isolated Mn adatom on Rh(111) under 3% biaxial tensile strain by GGA-PBEsol → shortest distance to an Rh atom at the transition state of the lowest-barrier hop 2.36 Å, adatom z coordinate at the saddle point of the easiest hop, with the clean surface's topmost atom at z = 0 1.82 Å, Bader charge in the transition state (TS) of the easiest hop 0.61 e, absolute Hirshfeld spin moment of the adatom at the saddle point of the easiest hop 4.20 μ_B